Simulation summary

Within BEEF-vdW, Sr4Pd6Zn2Al7Ga in I-42m (remark: doubtful: it includes the strain energy of another functional's geometry) is found to have a mixing energy relative to Sr2Pd3ZnGa4 and Sr2Pd3ZnAl4 in the P-4m2 structure of 5.422 meV atom⁻¹.